Calculated properties

| Crystal | Symmetry | Case | Theory | Remark | CBM effective mass [mₑ] |
|---|---|---|---|---|---|
| Al2TeSe | P63mc | - | r2SCAN+D3(BJ) | - | 0.44 |
| Pb2Zn2S3Te | Amm2 | cell parameters taken from Pb2Cd2S3Te | HSE06 | - | 0.57 |
| Sn2Ta2O7 | C2/m | - | r²SCAN | - | 1.11 |
| Si2CN4 | Aea2 | - | r²SCAN | - | 0.99 |
| SnGe4S3Te2 | R3m | +2.4% equibiaxial strain in (0001) | PBEsol | doubtful: the gap is so narrow that the bands may be inverted | 0.12 |
| GeTiO3 | P4mm | at 8 GPa | r²SCAN | doubtful | 1.04 |
| GeSc2Te4 | I-4 | - | r²SCAN | - | 0.77 |
| CsAgO2 | Pmmm | - | PBEsol+D3(BJ) | - | 0.91 |
| InGa3Al2N6 | R3 | biaxially strained by -3% in the (11-20) plane, cell otherwise fixed | PBEsol | - | 0.22 |
| PbMoO4 | I4_1/amd | cell parameters taken from BaMoO4 | r²SCAN | - | 0.95 |
| Ca2GeO4 | I4/mmm | at 16 GPa | vdW-DF-cx | - | 0.49 |
| CaS2C2O6H6 | R-3 | on the lattice of CaS2C2O6F6 | SOGGA | - | 0.90 |
| MgHg2S2Se | C2 | - | AK13 | - | 0.50 |
| C12H12N2Te2 | P-1 | at 6 GPa | TASK | - | 0.76 |
| LiHfIrGe | F-43m | - | WC | - | 0.36 |
| C4H6N4O3S2 | P-1 | at 3 GPa | rVV10 | - | 2.38 |
| LiY2RuO6 | P2_1/c | - | PBEsol | doubtful: the gap is so narrow that the bands may be inverted | 1.70 |
| BaZnO2 | P3_121 | biaxially strained by -2.4% in the (10-10) plane, cell otherwise fixed | PBEsol | - | 0.39 |
| Tl2PdF3Br | Amm2 | applied [001]–[100] shear of +6.75% | vdW-DF-cx | - | 0.93 |
| PbB2HfO6 | R-3 | - | HSEsol | - | 0.69 |
| PbHgSe2 | P3m1 | - | WC | - | 0.12 |
| C5FeSe5 | C2/c | - | r²SCAN | - | 3.17 |
| TiSn3S7Se | R3m | - | HSE06 | - | 0.49 |
| BTe | Fmm2 | applied [010]–[100] shear of +1.12% | r2SCAN+rVV10 | doubtful | 0.36 |